Relaxed structures from a DFT study of these cases:
- an O vacancy with added H near the interface of amorphous HfO2 on amorphous SiO2
- an O vacancy near the interface of amorphous HfO2 on amorphous SiO2

They can include metastable forms and reference structures, such as a clean host or a free molecule. Learned potentials proposed many of the starting structures, and made any amorphous part.

A periodic cell (HHf40O149Si35, net moment 1 μB), relaxed in HSE06:
225
Lattice="11 0 0 0 11 0 0 0 24.3671" pbc="T T T"
O 7.027 3.708 0.055
Si 7.974 2.389 0.18
Hf 8.037 7.368 0.152
Hf 3.332 10.79 0.221
O 1.207 3.273 0.564
O 0.802 8.768 0.581
O 7.006 1.281 0.92
Hf 4.329 7.62 0.9
O 9.287 2.824 1.071
Hf 10.589 4.628 1.149
O 6.244 8.023 1.212
O 1.664 0.27 1.27
O 9.013 8.728 1.409
Hf 10.823 10.448 1.401
O 8.724 5.838 1.488
Hf 7.248 10.105 1.477
O 3.975 0.928 1.883
O 3.48 9.311 1.868
O 8.986 0.157 1.976
Hf 2.2 2.103 2.088
O 0.658 5.864 2.29
O 4.147 3.41 2.546
O 3.438 6.725 2.466
Hf 5.631 1.983 2.727
O 0.136 1.363 2.838
O 5.826 10.829 2.934
O 7.365 3.031 2.972
O 0.189 9.146 2.999
Hf 9.234 1.892 3.096
O 9.812 4.133 3.221
Hf 7.905 4.979 3.21
Hf 1.62 7.64 3.217
O 7.526 9.169 3.306
O 1.472 3.433 3.432
Hf 9.321 8.314 3.413
Hf 3.712 10.478 3.499
O 5.987 5.532 3.629
Hf 4.016 5.12 3.684
O 2.512 1.017 3.933
Hf 0.396 4.991 4.328
O 8.337 6.694 4.318
O 8.176 0.618 4.368
O 10.912 7.116 4.393
O 2.753 8.772 4.449
O 2.196 5.997 4.583
O 5.32 1.712 4.653
Hf 6.66 10.136 4.846
Hf 1.141 1.99 5.06
O 10.017 2.335 5.155
O 4.669 10.189 5.214
O 3.89 3.911 5.332
O 9.278 9.111 5.316
O 7.654 4.449 5.421
O 6.142 8.204 5.443
O 4.489 6.316 5.566
O 0.281 0.186 5.723
Hf 6.562 6.261 5.669
O 1.294 3.911 5.828
O 10.184 5.315 6.01
Hf 9.201 0.351 6.085
Hf 4.121 8.387 6.124
Hf 9.843 7.321 6.205
Hf 4.424 2.226 6.382
Hf 9.094 3.633 6.547
Hf 2.775 5.172 6.597
O 2.417 1.651 6.668
O 7.303 10.67 6.693
O 8.06 6.816 7.045
O 8.378 1.858 7.142
O 0.453 8.085 7.126
Hf 0.8 10.122 7.291
O 2.748 9.685 7.383
O 4.902 0.566 7.523
O 3.221 7.024 7.492
O 5.916 2.89 7.625
O 9.793 10.373 7.801
O 5.094 8.78 7.877
O 0.04 3.092 7.984
O 3.442 3.726 7.955
O 1.252 5.6 7.992
O 5.849 5.778 8.08
Hf 6.783 0.988 8.22
O 8.834 4.306 8.429
Hf 1.81 2.281 8.629
O 0.889 0.456 8.786
Hf 1.694 7.489 8.77
Hf 7.801 6.048 8.928
Hf 4.036 10.351 8.935
Hf 10.841 4.702 9.169
Hf 5.137 4.02 9.254
O 9.79 6.535 9.263
Hf 4.928 7.389 9.301
O 3.388 1.285 9.501
O 8.438 1.15 9.643
O 0.437 8.987 9.582
O 6.111 10.461 9.584
O 3.222 8.502 9.682
O 6.946 7.612 9.792
Hf 10.111 10.866 9.804
O 3.885 5.786 9.957
O 5.986 2.212 10.084
O 1.484 3.769 10.2
O 6.926 4.617 10.177
O 1.117 6.379 10.489
Hf 8.012 2.907 10.609
O 9.062 9.281 10.625
O 9.919 3.636 10.79
Hf 10.427 7.718 10.885
O 3.994 3.629 11.041
Hf 7.064 9.362 10.979
O 5.152 8.327 11.289
O 3.936 10.586 11.264
Hf 4.286 1.662 11.365
Hf 2.639 5.129 11.403
O 10.568 0.794 11.474
Hf 0.42 2.522 11.601
O 9.03 6.638 11.92
Si 4.207 9.299 12.195
O 7.335 10.89 12.163
O 2.384 1.766 12.304
O 7.824 2.45 12.463
O 0.338 8.004 12.585
O 5.437 1.542 12.948
O 0.992 4.12 12.952
O 3.457 5.912 13.038
O 7.285 8.189 12.986
O 2.938 8.714 13.003
Si 7.006 1.179 13.062
Si 8.42 7.04 13.333
O 5.23 9.717 13.415
Si 1.888 1.348 13.793
H 0.47 1.815 13.804
O 1.775 10.787 14.004
Si 0.06 7.586 14.103
Si 6.184 8.649 14.146
O 7.735 5.833 14.153
O 9.611 4.065 14.28
Si 0.201 4.494 14.344
O 9.467 7.772 14.341
Si 4.318 6.043 14.386
O 5.374 7.294 14.422
Si 2.28 9.313 14.368
O 0.413 6.071 14.486
O 7.48 0.893 14.582
O 5.054 4.611 14.614
O 2.816 2.057 14.872
O 1.029 8.517 14.986
Si 8.399 4.734 15.147
O 7.062 9.362 15.302
O 3.384 9.388 15.536
O 0.689 3.808 15.725
O 7.207 3.809 15.763
O 3.478 6.303 15.764
Si 7.682 10.824 15.75
Si 5.591 3.906 15.973
O 4.933 2.449 16.268
O 9.23 10.871 16.261
Si 3.392 1.986 16.385
O 9.143 5.441 16.396
O 0.296 1.427 16.814
O 3.092 0.532 16.986
Si 3.364 9.956 17.044
O 6.861 0.262 17.06
Si 0.876 2.942 17.072
O 5.056 4.807 17.226
Si 4.202 6.196 17.215
O 2.478 2.949 17.311
Si 10.015 0.647 17.456
O 5.32 7.333 17.472
O 4.792 9.825 17.691
Si 8.948 5.723 17.968
O 2.381 9.073 17.963
O 9.154 1.807 18.219
O 7.636 6.564 18.206
Si 6.18 10.367 18.195
O 0.147 3.474 18.421
O 3.09 6.476 18.354
O 10.208 6.547 18.525
Si 6.452 7.518 18.608
O 7.016 9.034 18.569
O 10.41 10.601 18.625
O 8.713 4.339 18.753
Si 9.685 3.103 19.046
Si 2.607 7.879 19.044
O 5.971 0.273 19.492
O 1.223 7.614 19.76
Si 10.683 7.237 19.899
O 5.92 7.114 20.084
Si 9.902 10.214 20.121
O 3.666 8.378 20.176
O 9.88 8.607 20.228
O 8.419 10.774 20.408
Si 7.017 0.516 20.678
O 9.668 2.871 20.66
O 7.205 2.101 20.796
O 10.491 6.185 21.116
Si 4.728 7.557 21.088
O 10.892 10.902 21.202
Si 8.355 2.865 21.625
O 3.929 6.289 21.688
O 7.807 4.335 21.986
O 6.338 10.963 22.019
O 5.399 8.503 22.24
Si 0.429 0.356 22.65
O 0.995 1.89 22.59
O 5.202 4.246 22.646
O 1.023 7.543 22.644
Si 10.666 6.603 22.676
O 2.598 4.128 22.779
Si 3.878 5.158 22.864
O 8.535 2.068 23.04
Si 6.139 9.729 23.004
O 1.729 10.308 22.959
Si 6.689 4.646 23.13
O 9.417 7.462 23.151
Si 1.978 2.816 23.51
O 6.783 6.173 23.547
Si 1.585 8.715 23.567
O 10.782 5.357 23.709
O 7.505 9.342 23.778
O 10.458 0.073 23.874
O 3.181 8.645 23.857
O 3.109 1.806 24.079
O 3.936 5.943 24.264
O 5.28 10.274 24.282

A periodic cell (HHf40O149Si35, charge -1), relaxed in HSE06:
225
Lattice="11 0 0 0 11 0 0 0 24.3671" pbc="T T T"
O 5.215 10.161 0.001
O 6.915 3.693 0.092
Hf 3.263 10.808 0.133
Si 7.881 2.383 0.187
Hf 8.012 7.321 0.178
O 0.608 8.76 0.419
O 1.163 3.196 0.522
Hf 4.3 7.689 0.841
O 6.911 1.273 0.925
O 9.226 2.811 1.019
O 1.584 0.217 1.114
Hf 10.576 4.622 1.139
O 6.232 8.005 1.243
Hf 10.725 10.408 1.301
O 8.987 8.712 1.403
O 8.743 5.811 1.48
Hf 7.206 10.057 1.496
O 3.895 0.944 1.817
O 8.919 0.159 1.927
O 3.342 9.274 1.877
Hf 2.047 1.993 2.05
O 0.705 5.828 2.249
O 3.518 6.755 2.435
O 4.296 3.505 2.503
Hf 5.627 2.005 2.62
O 0.103 1.301 2.693
O 0.237 9.137 2.904
O 5.777 10.774 2.878
O 7.381 3.026 2.97
Hf 9.229 1.885 3.071
O 9.865 4.103 3.189
Hf 1.715 7.671 3.196
Hf 7.964 4.972 3.275
O 7.574 9.198 3.344
O 1.459 3.351 3.398
Hf 9.38 8.331 3.421
Hf 3.724 10.463 3.478
Hf 4.152 5.174 3.651
O 6.098 5.615 3.663
O 2.459 0.943 3.875
Hf 0.49 4.983 4.281
O 8.459 6.718 4.317
O 8.236 0.619 4.362
O 0.028 7.128 4.356
O 2.292 5.98 4.525
O 2.797 8.771 4.473
O 5.385 1.649 4.553
Hf 6.665 10.197 4.842
Hf 1.202 1.99 5.07
O 10.102 2.316 5.101
O 4.673 10.236 5.225
O 4.012 3.928 5.262
O 9.44 9.124 5.306
O 7.776 4.488 5.413
O 6.206 8.252 5.47
O 4.569 6.352 5.57
O 0.382 0.185 5.77
O 1.429 3.909 5.779
Hf 6.663 6.308 5.753
O 10.303 5.306 5.959
Hf 9.29 0.299 6.076
Hf 10.005 7.322 6.183
Hf 4.197 8.434 6.165
Hf 4.576 2.246 6.285
Hf 9.219 3.623 6.544
O 2.556 1.651 6.579
Hf 2.905 5.196 6.55
O 7.374 10.679 6.653
O 8.237 6.896 7.035
O 8.54 1.837 7.14
O 0.595 8.09 7.133
Hf 0.898 10.125 7.35
O 6.096 2.946 7.382
O 3.33 7.048 7.497
O 2.849 9.759 7.454
O 4.961 0.691 7.622
O 9.881 10.351 7.827
O 0.129 3.08 7.882
O 3.598 3.706 7.86
O 1.385 5.577 7.933
O 6.086 5.843 7.929
O 5.18 8.853 7.885
Hf 6.92 1.057 8.229
Hf 1.969 2.307 8.446
O 8.974 4.344 8.398
O 0.955 0.558 8.781
Hf 1.812 7.459 8.791
Hf 7.966 6.12 8.933
Hf 4.158 10.447 9.027
Hf 5.408 4.019 9.107
Hf 10.979 4.664 9.143
O 9.97 6.557 9.225
Hf 5.053 7.459 9.302
O 8.602 1.133 9.646
O 3.331 1.349 9.636
O 0.561 8.972 9.612
O 6.241 10.501 9.562
O 3.328 8.503 9.706
O 6.387 2.328 9.781
O 4.161 5.76 9.817
O 7.067 7.683 9.771
Hf 10.21 10.897 9.827
O 1.544 3.581 10.064
O 7.111 4.707 10.146
O 1.273 6.25 10.424
Hf 8.177 2.941 10.615
O 9.211 9.319 10.744
O 4.348 3.584 10.795
O 10.082 3.762 10.844
Hf 10.518 7.679 10.869
Hf 7.173 9.429 10.974
O 4.029 10.677 11.25
O 10.709 1.035 11.315
Hf 2.943 5.042 11.29
O 5.247 8.426 11.285
Hf 3.769 1.818 11.655
O 9.002 6.64 11.811
Hf 0.594 2.687 11.853
Si 4.253 9.386 12.179
O 7.286 10.949 12.185
O 7.768 2.491 12.446
O 2.5 3.409 12.352
O 2 1.041 12.516
O 0.472 7.63 12.559
O 5.309 1.643 12.849
O 3.479 6.09 12.919
Si 6.87 1.261 13.021
O 7.344 8.226 12.957
O 2.939 8.849 12.96
Si 8.411 6.992 13.248
O 5.238 9.759 13.442
O 0.152 3.238 13.649
Si 1.553 0.538 14.007
O 7.632 5.817 14.04
Si 0.118 7.288 14.077
Si 6.215 8.668 14.093
H 0.107 0.752 14.185
Si 4.248 6.166 14.325
O 9.531 7.598 14.258
Si 2.194 9.335 14.344
O 5.405 7.319 14.37
O 0.319 5.736 14.486
O 7.234 0.96 14.587
O 4.817 4.666 14.563
Si 10.815 4.233 14.834
O 1.069 8.294 14.907
O 2.423 1.454 15.049
O 9.229 4.049 15.017
O 7.078 9.36 15.261
Si 7.99 4.971 15.382
O 3.267 9.416 15.568
O 3.486 6.515 15.743
Si 7.521 10.87 15.719
Si 5.221 3.905 15.931
O 4.694 2.389 15.984
O 6.827 4.014 15.954
O 9.062 10.957 16.228
O 0.441 3.854 16.265
Si 3.265 1.761 16.379
O 8.458 6 16.544
O 6.64 0.138 17.047
O 0.227 1.262 16.973
Si 3.364 9.851 17.104
O 4.517 4.636 17.2
Si 4.152 6.212 17.202
O 3.421 0.433 17.253
Si 0.829 2.743 17.35
O 2.429 2.725 17.369
Si 9.864 0.553 17.5
O 5.6 6.899 17.463
O 4.766 9.358 17.691
O 2.25 9.175 18.049
Si 8.822 5.776 18.094
Si 6.097 10.117 18.156
O 9.046 1.692 18.325
O 8.88 4.22 18.445
O 3.155 6.694 18.368
O 10.175 6.549 18.484
O 7.066 8.857 18.484
O 10.152 10.397 18.59
Si 6.463 7.367 18.746
O 0.222 3.11 18.806
O 7.675 6.378 19.02
Si 9.635 2.986 19.112
Si 2.512 7.985 19.117
O 5.831 10.986 19.478
O 1.135 7.567 19.751
Si 10.604 7.185 19.904
O 5.654 7.257 20.121
Si 9.734 10.119 20.133
O 9.793 8.523 20.32
O 3.438 8.504 20.357
O 8.249 10.639 20.479
Si 6.83 0.366 20.672
O 9.402 2.888 20.704
O 6.982 1.962 20.762
O 10.425 6.097 21.092
O 10.739 10.925 21.114
Si 4.511 7.607 21.176
Si 8.075 2.792 21.616
O 3.748 6.278 21.674
O 7.525 4.261 21.96
O 6.129 10.866 22.03
O 5.261 8.403 22.393
O 0.877 1.891 22.511
Si 0.311 0.356 22.562
Si 10.616 6.55 22.645
O 0.96 7.509 22.563
O 5.023 4.262 22.743
O 2.448 4.14 22.758
O 1.603 10.3 22.825
Si 3.703 5.186 22.883
O 8.316 2.014 23.024
O 9.345 7.376 23.13
Si 6.056 9.653 23.06
Si 6.524 4.633 23.186
Si 1.889 2.776 23.436
Si 1.47 8.729 23.464
O 6.694 6.151 23.607
O 10.77 5.321 23.686
O 10.343 0.094 23.793
O 3.056 8.706 23.827
O 7.459 9.306 23.766
O 3.061 1.746 23.877
O 3.764 6.024 24.246

A periodic cell (Hf40O150Si35), relaxed in r2SCAN:
225
Lattice="11 0 0 0 11 0 0 0 24.3671" pbc="T T T"
O 6.923 3.668 0.122
Hf 7.982 7.327 0.149
Si 7.878 2.347 0.201
Hf 3.246 10.793 0.154
O 1.133 3.224 0.534
O 0.662 8.761 0.517
Hf 4.273 7.653 0.826
O 6.919 1.24 0.962
O 9.231 2.773 1.028
Hf 10.549 4.607 1.131
O 1.588 0.279 1.189
O 6.195 8.02 1.218
O 8.688 5.798 1.45
O 8.955 8.686 1.407
Hf 10.757 10.44 1.371
Hf 7.193 10.059 1.488
O 3.934 0.908 1.806
O 3.341 9.273 1.851
O 8.931 0.134 1.979
Hf 2.171 2.091 2.031
O 0.638 5.861 2.24
O 3.448 6.737 2.42
O 4.142 3.4 2.482
Hf 5.611 1.966 2.659
O 0.106 1.346 2.835
O 5.761 10.783 2.912
O 7.34 3.023 2.961
O 0.182 9.155 2.968
Hf 9.198 1.881 3.088
O 9.805 4.113 3.192
Hf 7.893 4.978 3.212
Hf 1.633 7.655 3.169
O 7.512 9.178 3.337
O 1.454 3.425 3.358
Hf 9.315 8.324 3.421
Hf 3.685 10.451 3.462
Hf 4.046 5.131 3.608
O 5.995 5.556 3.586
O 2.49 0.992 3.854
Hf 0.406 4.988 4.287
O 8.366 6.693 4.307
O 8.158 0.616 4.376
O 10.941 7.117 4.369
O 2.744 8.759 4.447
O 2.216 5.984 4.521
O 5.389 1.679 4.611
Hf 6.622 10.173 4.853
Hf 1.123 1.979 4.976
O 10.002 2.32 5.119
O 4.625 10.228 5.216
O 3.963 3.914 5.257
O 9.319 9.12 5.329
O 7.646 4.457 5.41
O 6.145 8.224 5.446
O 4.494 6.336 5.512
O 0.295 0.186 5.732
O 1.355 3.883 5.749
Hf 6.573 6.264 5.72
O 10.2 5.289 5.975
Hf 9.206 0.323 6.086
Hf 4.138 8.407 6.104
Hf 9.894 7.309 6.191
Hf 4.519 2.25 6.316
O 2.502 1.633 6.522
Hf 9.099 3.611 6.523
Hf 2.834 5.19 6.508
O 7.295 10.671 6.7
O 8.114 6.866 7.029
O 0.491 8.116 7.093
O 8.414 1.838 7.159
Hf 0.8 10.136 7.313
O 2.747 9.714 7.436
O 3.288 7.034 7.459
O 4.916 0.62 7.558
O 5.989 2.917 7.585
O 0.03 3.069 7.812
O 1.28 5.608 7.83
O 5.114 8.848 7.848
O 3.492 3.718 7.864
O 5.963 5.825 7.946
O 9.802 10.401 7.855
Hf 6.815 1.009 8.241
Hf 1.883 2.259 8.386
O 8.869 4.315 8.41
Hf 1.754 7.51 8.69
O 0.899 0.543 8.772
Hf 7.867 6.086 8.916
Hf 10.915 4.674 9.023
Hf 4.079 10.394 8.966
O 9.891 6.574 9.136
Hf 5.162 4.049 9.223
Hf 4.991 7.448 9.268
O 3.343 1.336 9.514
O 0.491 9.002 9.594
O 6.197 10.463 9.573
O 8.486 1.185 9.69
O 3.267 8.506 9.687
O 4.039 5.792 9.807
O 7 7.662 9.765
Hf 10.161 10.905 9.858
O 1.413 3.5 9.972
O 5.991 2.252 10.08
O 6.938 4.666 10.133
O 1.218 6.318 10.275
Hf 8.039 2.965 10.593
O 9.922 3.814 10.813
Hf 10.495 7.632 10.81
O 9.171 9.307 10.75
Hf 7.128 9.376 10.988
O 3.987 3.732 11.05
O 4.069 10.67 11.24
O 10.828 1.039 11.31
O 5.176 8.385 11.308
Hf 4.197 1.766 11.412
Hf 2.792 5.386 11.484
Hf 0.492 2.88 11.668
O 8.929 6.598 11.675
Si 4.231 9.386 12.214
O 7.311 10.884 12.23
O 7.854 2.463 12.438
O 1.456 4.434 12.447
O 2.358 1.766 12.459
O 0.538 7.329 12.467
O 5.431 1.614 12.938
O 2.792 9.066 12.896
O 7.331 8.13 12.967
Si 6.995 1.226 13.069
O 3.654 6.272 13.062
Si 8.41 6.882 13.158
O 5.224 9.651 13.504
Si 1.743 1.463 13.937
O 7.702 5.651 13.941
O 0.51 2.621 13.992
Si 0.182 7.095 14.01
O 9.587 7.406 14.143
O 1.258 10.918 14.056
Si 6.303 8.657 14.171
Si 1.996 9.462 14.267
Si 4.379 6.194 14.491
O 7.457 0.995 14.611
O 0.442 5.569 14.558
O 9.43 3.857 14.667
O 4.919 4.663 14.687
O 5.57 7.314 14.666
O 1.003 8.281 14.764
Si 0.025 4.018 14.862
O 2.764 1.84 15.092
Si 8.231 4.796 15.222
O 7.273 9.416 15.217
O 3.072 9.657 15.444
Si 7.808 10.887 15.713
O 3.491 6.474 15.847
O 7.059 3.926 15.909
Si 5.449 3.924 16.037
O 9.38 10.976 16.143
O 4.947 2.407 16.278
O 0.433 3.779 16.391
O 8.86 5.752 16.371
Si 3.445 1.899 16.555
Si 3.442 9.935 16.974
O 7.07 0.184 17.117
O 0.491 1.237 17.102
O 5.002 9.649 17.157
O 3.313 0.499 17.31
O 4.817 4.726 17.304
Si 4.103 6.181 17.331
Si 10.063 0.549 17.505
Si 0.976 2.751 17.514
O 2.579 2.893 17.497
O 5.312 7.172 17.709
Si 8.953 5.741 17.983
O 2.554 9.044 17.968
Si 6.216 10.196 18.043
O 9.223 1.723 18.264
O 2.966 6.453 18.451
O 10.212 6.621 18.467
O 7.036 8.889 18.545
O 9.007 4.25 18.555
O 7.625 6.339 18.617
O 10.232 10.382 18.609
Si 6.466 7.394 18.802
O 0.343 3.11 18.954
Si 2.576 7.9 19.111
Si 9.733 2.975 19.171
O 5.792 0.042 19.352
O 1.131 7.798 19.759
Si 10.63 7.255 19.894
Si 9.715 10.127 20.132
O 5.923 7.156 20.302
O 3.629 8.368 20.266
O 9.717 8.526 20.327
O 8.227 10.696 20.378
Si 6.779 0.369 20.587
O 9.406 2.794 20.739
O 6.932 1.962 20.757
O 10.488 6.128 21.057
Si 4.641 7.513 21.208
O 10.692 10.904 21.167
Si 8.056 2.743 21.625
O 3.809 6.212 21.67
O 6.086 10.783 21.916
O 7.542 4.227 21.984
O 0.843 1.876 22.544
O 5.256 8.352 22.471
Si 0.272 0.342 22.608
Si 10.605 6.538 22.633
O 0.945 7.508 22.61
O 2.428 4.118 22.738
O 5.024 4.187 22.777
Si 3.71 5.129 22.886
O 1.578 10.298 22.879
O 8.276 1.95 23.034
Si 6.044 9.658 23.045
O 9.321 7.362 23.104
Si 6.526 4.594 23.204
Si 1.852 2.78 23.452
Si 1.464 8.718 23.514
O 6.666 6.124 23.61
O 10.736 5.296 23.667
O 3.061 8.689 23.82
O 7.455 9.334 23.759
O 10.322 0.072 23.857
O 3.027 1.778 23.96
O 3.744 5.973 24.251
O 5.212 10.234 24.33
